Sn on Ga's site with added H near the interface of amorphous SiO2 on amorphous InGaZnO4, 0.2 Å into the amorphous InGaZnO4 from interface 1; HSE06 hybrid DFT (remark: one site in one model; shallow levels aren't counted); stable defect charge from VBM to CBM of amorphous InGaZnO4: 2 e